Computed values

organosilicate glass (SiCOH) with one methyl group to each Si (modelled as Si22C22O33H66), reaction Si-CH3 + H2 → Si-H + CH4 of one molecule with one Si-CH3 bond, at one 1.85 Å bond picked as typical, with the attacked Si bonded to 3 O and 1 C, and the leaving C to 3 H and 1 Si at angles of 110°, 111° and 112° to the bond; r²SCAN+rVV10 (remark: this method missed its lab check on reaction energies; the glass is a bond-switching model); Δ_rG at 25 °C and gas partial pressures of 1 bar each, with the by-product released as a gas 0.02 eV; Δ_rG at 400 °C and gas partial pressures of 1 bar each, with the by-product released as a gas -0.02 eV; Δ_rG at 900 °C and gas partial pressures of 1 bar each, with the by-product released as a gas -0.02 eV
borophosphosilicate glass with three B and two P to 14 Si (modelled as Si28B6P4O75), reaction B-O + HCl → B-Cl + H-O of one molecule with one B-O bond, at one 1.37 Å bond picked for a low transition state, with the attacked B bonded to 3 O, and the leaving O to 1 B and 1 Si at an angle of 118° to the bond; r²SCAN+rVV10 (remark: this method missed its lab check on reaction energies; the glass is a bond-switching model; the attacked bond doesn't fully break); Gibbs energy of reaction Δ_rG (25 °C, all partial pressures 1 bar) 0.95 eV; Gibbs energy of reaction Δ_rG (400 °C, all partial pressures 1 bar) 1.53 eV; Gibbs energy of reaction Δ_rG (900 °C, all partial pressures 1 bar) 2.27 eV
a-SiOCN (11 at.% H, Si40O40N18C10H14 supercell), reaction Si-N + HF → Si-F + H-N of one molecule with one Si-N bond, at one 1.72 Å bond picked as typical, with the attacked Si bonded to 2 O and 2 N, and the leaving N to 3 Si at angles of 122° and 127° to the bond; r²SCAN+rVV10 (remark: this method missed its lab check on reaction energies; the glass is a bond-switching model; the attacked bond doesn't fully break); Gibbs energy of reaction Δ_rG (25 °C, all partial pressures 1 bar) 0.92 eV; Gibbs energy of reaction Δ_rG (400 °C, all partial pressures 1 bar) 1.52 eV; Gibbs energy of reaction Δ_rG (900 °C, all partial pressures 1 bar) 2.30 eV
vitreous SiO2, reaction Si-O + HBr → Si-Br + H-O of one molecule with one Si-O bond, at one 1.61 Å bond picked as typical, with the attacked Si bonded to 4 O, and the leaving O to 2 Si at an angle of 158° to the bond; r²SCAN+rVV10 (remark: this method missed its lab check on reaction energies; a learned potential made the glass); Gibbs energy of reaction Δ_rG (25 °C, all partial pressures 1 bar) 1.85 eV; Gibbs energy of reaction Δ_rG (400 °C, all partial pressures 1 bar) 2.43 eV; Gibbs energy of reaction Δ_rG (900 °C, all partial pressures 1 bar) 3.16 eV
organosilicate glass (SiCOH) with one methyl group to three Si (modelled as Si30C10O55H30), reaction Si-CH3 + HCl → Si-Cl + CH4 of one molecule with one Si-CH3 bond, at one 1.84 Å bond picked for a low transition state, with the attacked Si bonded to 3 O and 1 C, and the leaving C to 3 H and 1 Si at angles of 110°, 111° and 112° to the bond; r²SCAN+rVV10 (remark: this method missed its lab check on reaction energies; the glass is a bond-switching model); Δ_rG at 25 °C and gas partial pressures of 1 bar each, with the by-product released as a gas -0.94 eV; Δ_rG at 400 °C and gas partial pressures of 1 bar each, with the by-product released as a gas -0.90 eV; Δ_rG at 900 °C and gas partial pressures of 1 bar each, with the by-product released as a gas -0.83 eV
vitreous Si2N2O, reaction Si-N + H2 → Si-H + H-N of one molecule with one Si-N bond, at one 1.69 Å bond picked as typical, with the attacked Si bonded to 1 O and 3 N, and the leaving N to 3 Si at angles of 90° and 156° to the bond; r²SCAN+rVV10 (remark: this method missed its lab check on reaction energies; a learned potential made the glass; the attacked bond doesn't fully break); Gibbs energy of reaction Δ_rG (25 °C, all partial pressures 1 bar) 2.72 eV; Gibbs energy of reaction Δ_rG (400 °C, all partial pressures 1 bar) 3.22 eV; Gibbs energy of reaction Δ_rG (900 °C, all partial pressures 1 bar) 3.90 eV
amorphous carbon-doped silicon oxide (SiCOH) with a methyl/Si molar ratio of two thirds (represented by Si27C18O45H54), reaction Si-O + H2 → Si-H + H-O of one molecule with one Si-O bond, at one 1.64 Å bond picked for a low transition state, with the attacked Si bonded to 3 O and 1 C, and the leaving O to 2 Si at an angle of 127° to the bond; r²SCAN+rVV10 (remark: this method missed its lab check on reaction energies; the glass is a bond-switching model); Gibbs energy of reaction Δ_rG (25 °C, all partial pressures 1 bar) 1.58 eV; Gibbs energy of reaction Δ_rG (400 °C, all partial pressures 1 bar) 2.02 eV; Gibbs energy of reaction Δ_rG (900 °C, all partial pressures 1 bar) 2.61 eV
hydrogenated amorphous silicon carbonitride (SiCN:H) with 39% H (modelled as Si36N22C28H54), reaction Si-H + H2S → Si-SH + H2 of one molecule with one Si-H bond, at one 1.49 Å bond picked for a low transition state, with the attacked Si bonded to 1 H, 2 N and 1 C, and the leaving H to 1 Si; r²SCAN+rVV10 (remark: this method missed its lab check on reaction energies; the glass is a bond-switching model); Δ_rG at 25 °C and gas partial pressures of 1 bar each, with the by-product released as a gas -0.56 eV; Δ_rG at 400 °C and gas partial pressures of 1 bar each, with the by-product released as a gas -0.44 eV; Δ_rG at 900 °C and gas partial pressures of 1 bar each, with the by-product released as a gas -0.33 eV